formula  space group  theory  result
orthorhombic Si₂VW  #25  PET-OMAD-S (machine-learned potential)  formation energy per atom -0.2 eV/atom
hexagonal AlC₄GeTa₆  #187  PET-OMAD-S (machine-learned potential)  elastic stiffness c44 158.5 GPa; Poisson's ratio (Voigt–Reuss–Hill average) 0.279; polycrystalline longitudinal sound velocity 5.262 km s⁻¹; polycrystalline shear wave velocity 2.912 km s⁻¹; θD from the mean sound velocity 410.9 K